Calculated properties

H(i) in N6S5 (space group C2/c, no. 15) was studied in the study of a defect (r2SCAN+rVV10, against HSE06's band edges), where its defect formation energy at mid-gap under the most favorable growth conditions equals 0.31 eV.
Within the study of a defect (r2SCAN+rVV10, against HSE06's band edges), F(i) in Sb3AsTe6 (space group P2_1/m, no. 11) is found to have a defect formation energy at mid-gap under the most favorable growth conditions of 0.75 eV and a midgap interstitial formation energy E_form relative to the elemental phase of -2.49 eV.
Within the study of a defect (r2SCAN, against HSE06's band edges), interstitial Cu in Ca3Mg2Cu2P4 (space group P-3m1) is found to have a defect formation energy at mid-gap under the most favorable growth conditions of 1.83 eV and a midgap interstitial formation energy E_form relative to the elemental phase of 1.83 eV.
Na(i) in CuHg2InSe4 (space group Cm, no. 8) was studied in the study of a defect (r2SCAN+rVV10, against HSE06's band edges), where its defect formation energy at mid-gap under the most favorable growth conditions equals 0.27 eV and its midgap interstitial formation energy E_form relative to the elemental phase equals -1.63 eV.
Within the study of a defect (r2SCAN, against HSE06's band edges, with one trapped carrier's self-interaction removed), Al(Ge) in Cu2GeO3 (space group Cc, no. 9) is found to have a defect formation energy at mid-gap under the most favorable growth conditions of -0.04 eV.
Within the study of a defect (r2SCAN, against HSE06's band edges), Si(i) in AlF3 (space group Cmcm, no. 63) is found to have a defect formation energy at mid-gap under the most favorable growth conditions of 3.68 eV and a midgap interstitial formation energy E_form relative to the elemental phase of 3.68 eV.
Within the study of a defect (r2SCAN, against HSE06's band edges), Li(i) in orthorhombic YF3 is found to have a defect formation energy at mid-gap under the most favorable growth conditions of -1.61 eV and a mid-gap formation enthalpy ΔH_f of the Li interstitial (Δμ_Li = 0 relative to the element) of -2.03 eV.
Within the study of a defect (r2SCAN, against HSE06's band edges), H(i) in BeSnP2 (space group I-42d, no. 122) is found to have a defect formation energy at mid-gap under the most favorable growth conditions of 1.74 eV.
Within the study of a defect (r2SCAN, against HSE06's band edges), N on O's site in BaSiO3 (space group P212121) is found to have a defect formation energy at mid-gap under the most favorable growth conditions of 1.54 eV.
Interstitial Na in AsS (space group Pbcn) was studied in the study of a defect (r2SCAN+rVV10, against HSE06's band edges), where its defect formation energy at mid-gap under the most favorable growth conditions equals 1.64 eV and its midgap interstitial formation energy E_form relative to the elemental phase equals -0.62 eV.
Within the study of a defect (r2SCAN, against HSE06's band edges), Se(i) in beta-Y2Si2O7 (space group C2/m, no. 12) is found to have a defect formation energy at mid-gap under the most favorable growth conditions of 4.24 eV and a midgap interstitial formation energy E_form relative to the elemental phase of 4.24 eV.
Within the study of a defect (r2SCAN, against HSE06's band edges), interstitial Li in YAl2N3 (space group Cmc21) is found to have a defect formation energy at mid-gap under the most favorable growth conditions of 0.37 eV and a midgap interstitial formation energy E_form relative to the elemental phase of 0.37 eV.
Within the study of a defect (r2SCAN, against HSE06's band edges), Ca on Bi's site in Bi3ScS6 (space group R-3) is found to have a defect formation energy at mid-gap under the most favorable growth conditions of 0.07 eV.
Within the study of a defect (r2SCAN, against HSE06's band edges), Cr on B's site in chalcopyrite CuBSe2 (space group I-42d) is found to have a defect formation energy at mid-gap under the most favorable growth conditions of 1.34 eV.
Within the study of a defect (r2SCAN, against HSE06's band edges), F(S) in Y3BiS6 (space group P2_1/m, no. 11) is found to have a defect formation energy at mid-gap under the most favorable growth conditions of 0.13 eV.
Within the study of a defect (r2SCAN, against HSE06's band edges), Cu(Mg) in MgBeSn2P4 (space group I-4, no. 82) is found to have a defect formation energy at mid-gap under the most favorable growth conditions of 0.35 eV and a defect formation energy E_f (most stable site, E_F at mid-gap, growth conditions favoring the defect) of 0.35 eV.